Computed values

Mn at the Σ7 (321)[-111] symmetric tilt grain boundary in bcc Mo, substituting for Mo, 1.08 solute atoms per nm²; PBEsol + Landauer transport (remark: the same calculation in r2SCAN missed its lab check on pure metals' clean boundaries; the functionals differ widely on the added resistance; what a magnetic solute adds depends strongly on the functional; the functionals differ on the solute's moment; may not be converged); solute-induced increase in specific grain boundary resistance: 0.019 fΩ m²; Sharvin-corrected specific resistance: 0.757 fΩ m²; 1 − T̄ (T̄ = mean electron transmission probability): 48.3 %; Landauer conductance per unit area: 0.6375 ×10¹⁵ S/m²
B at the Σ5 (310)[001] symmetric tilt boundary in body-centred cubic W, interstitial, 1.26 solute atoms per nm²; LAK + Landauer transport (remark: the same calculation in r2SCAN missed its lab check on pure metals' clean boundaries; may not be converged); solute-induced increase in specific grain boundary resistance: -0.010 fΩ m²; Sharvin-corrected specific resistance: 1.27 fΩ m²; 1 − T̄ (T̄ = mean electron transmission probability): 49.3 %; Landauer conductance per unit area: 0.3875 ×10¹⁵ S/m²
Ni substituting for Al at the Σ3 (112)[1-10] symmetric tilt grain boundary of L1₂ Al3Sc, 0.61 solute atoms per nm²; PBEsol + Landauer transport (remark: the same calculation in r2SCAN missed its lab check on pure metals' clean boundaries; may not be converged); solute-induced increase in specific grain boundary resistance: 0.15 fΩ m²; Sharvin-corrected specific resistance: 1.88 fΩ m²; 1 − T̄ (T̄ = mean electron transmission probability): 51.5 %; Landauer conductance per unit area: 0.2735 ×10¹⁵ S/m²
B-containing (110) twin boundary of NiSi (structure type MnP, B in interstitial positions), 1.47 solute atoms per nm²; r2SCAN + Landauer transport (remark: this method missed its lab check on pure metals' clean boundaries; may not be converged); solute-induced increase in specific grain boundary resistance: 0.4 fΩ m²; Sharvin-corrected specific resistance: 1.57 fΩ m²; 1 − T̄ (T̄ = mean electron transmission probability): 48.7 %; Landauer conductance per unit area: 0.3104 ×10¹⁵ S/m²
Al at the Σ7 (321)[-111] symmetric tilt grain boundary in fcc Ir, substituting for Ir, 1.21 solute atoms per nm²; PBEsol + Landauer transport (remark: the same calculation in r2SCAN missed its lab check on pure metals' clean boundaries; may not be converged); solute-induced increase in specific grain boundary resistance: 0.021 fΩ m²; Sharvin-corrected specific resistance: 0.745 fΩ m²; 1 − T̄ (T̄ = mean electron transmission probability): 60.1 %; Landauer conductance per unit area: 0.8067 ×10¹⁵ S/m²
Mn at the (21-31) twin GB in Ru (hcp), substituting for Ru, 3.21 solute atoms per nm²; LDA + Landauer transport (remark: the same calculation in r2SCAN missed its lab check on pure metals' clean boundaries; the functionals differ widely on the added resistance; what a magnetic solute adds depends strongly on the functional; may not be converged); solute-induced increase in specific grain boundary resistance: 0.039 fΩ m²; Sharvin-corrected specific resistance: 0.798 fΩ m²; 1 − T̄ (T̄ = mean electron transmission probability): 54.7 %; Landauer conductance per unit area: 0.6856 ×10¹⁵ S/m²
P at the Σ11 (332)[1-10] symmetric tilt grain boundary in fcc Cu, substituting for Cu, 3.34 solute atoms per nm²; LAK + Landauer transport (remark: the same calculation in r2SCAN missed its lab check on pure metals' clean boundaries; may not be converged); solute-induced increase in specific grain boundary resistance: 0.211 fΩ m²; Sharvin-corrected specific resistance: 0.398 fΩ m²; 1 − T̄ (T̄ = mean electron transmission probability): 30.9 %; Landauer conductance per unit area: 0.7752 ×10¹⁵ S/m²
silver-containing Σ = 3 (112)[1-10] symmetrical tilt boundary in face-centred cubic Rh, substituting for Rh, 2.83 solute atoms per nm²; r2SCAN + Landauer transport (remark: this method missed its lab check on pure metals' clean boundaries; may not be converged); solute-induced increase in specific grain boundary resistance: 0.074 fΩ m²; Sharvin-corrected specific resistance: 0.442 fΩ m²; 1 − T̄ (T̄ = mean electron transmission probability): 50.5 %; Landauer conductance per unit area: 1.144 ×10¹⁵ S/m²
P on the Co site at the Σ9 (221)[1-10] symmetric tilt GB in CaF₂-type CoSi2, 0.79 solute atoms per nm²; PBEsol + Landauer transport (remark: the same calculation in r2SCAN missed its lab check on pure metals' clean boundaries; the solute hardly binds there; the solute's site lies off the boundary plane; may not be converged); solute-induced increase in specific grain boundary resistance: 0.080 fΩ m²; Sharvin-corrected specific resistance: 1.97 fΩ m²; 1 − T̄ (T̄ = mean electron transmission probability): 61.8 %; Landauer conductance per unit area: 0.3133 ×10¹⁵ S/m²
Mg substituting for Ti at the (131) twin boundary in C54 TiSi2, 2.74 solute atoms per nm², with a the shortest axis and c the longest; PBEsol + Landauer transport (remark: the same calculation in r2SCAN missed its lab check on pure metals' clean boundaries; may not be converged); solute-induced increase in specific grain boundary resistance: 0.22 fΩ m²; Sharvin-corrected specific resistance: 2.14 fΩ m²; 1 − T̄ (T̄ = mean electron transmission probability): 57.1 %; Landauer conductance per unit area: 0.2669 ×10¹⁵ S/m²
Σ7(321)[-111] symmetric tilt GB of CsCl-type RuAl with Mn replacing Al, 3.0 solute atoms per nm²; r2SCAN + Landauer transport (remark: this method missed its lab check on pure metals' clean boundaries; the solute hardly binds there; the solute's site lies off the boundary plane; what a magnetic solute adds depends strongly on the functional; may not be converged); solute-induced increase in specific grain boundary resistance: 0.44 fΩ m²; Sharvin-corrected specific resistance: 1.56 fΩ m²; 1 − T̄ (T̄ = mean electron transmission probability): 68.1 %; Landauer conductance per unit area: 0.4366 ×10¹⁵ S/m²
Ta substituting for Al at the Σ5 (310)[001] symmetric tilt grain boundary in θ-CuAl2, 2.2 solute atoms per nm²; PBEsol + Landauer transport (remark: the same calculation in r2SCAN missed its lab check on pure metals' clean boundaries; may include another fault beside the boundary; may not be converged); solute-induced increase in specific grain boundary resistance: 0.423 fΩ m²; Sharvin-corrected specific resistance: 0.870 fΩ m²; 1 − T̄ (T̄ = mean electron transmission probability): 45.4 %; Landauer conductance per unit area: 0.5218 ×10¹⁵ S/m²
Σ7(321)[-111] symmetric tilt GB of CsCl-type NiAl with Ru replacing Ni, 1.09 solute atoms per nm²; PBEsol + Landauer transport (remark: the same calculation in r2SCAN missed its lab check on pure metals' clean boundaries; may not be converged); solute-induced increase in specific grain boundary resistance: 0.097 fΩ m²; Sharvin-corrected specific resistance: 0.806 fΩ m²; 1 − T̄ (T̄ = mean electron transmission probability): 45.8 %; Landauer conductance per unit area: 0.5683 ×10¹⁵ S/m²
fcc Al Σ3(111)[1-10] symmetric tilt GB (coherent twin) with Cu solute, substituting for Al, 2.89 solute atoms per nm²; r2SCAN + Landauer transport (remark: this method missed its lab check on pure metals' clean boundaries; the solute hardly binds there; the solute's site lies off the boundary plane; the functionals differ widely on the added resistance; may not be converged); solute-induced increase in specific grain boundary resistance: -0.008 fΩ m²; Sharvin-corrected specific resistance: 0.128 fΩ m²; 1 − T̄ (T̄ = mean electron transmission probability): 15.2 %; Landauer conductance per unit area: 1.186 ×10¹⁵ S/m²